Calculated properties

## cubic MgAl2O4 (space group Fd-3m), spinel, shear system (111)[11-2], other stress components relaxed
r2SCAN results
remark: past the first instability in r2SCAN
length of the most stretched Mg–O bond at 35% shear strain: 2.073 Å
length of the most stretched Mg–O bond at 38.5% shear strain: 2.112 Å
length of the most stretched Mg–O bond at 42% shear strain: 2.156 Å
length of the most stretched Mg–O bond at 45.5% shear strain: 2.208 Å
length of the most stretched Mg–O bond at 49% shear strain: 2.305 Å
length of the most stretched Mg–O bond at 50.7% shear strain: 2.369 Å